Simulation summary

- O4PtSn (space group Cmmm), (100) biaxial strain, ε = -0.75%: SevenNet-l3i5 (machine-learned potential) strain energy E_s 2.166 meV per atom, ⟨σ_∥⟩ (tension positive) -3.927 GPa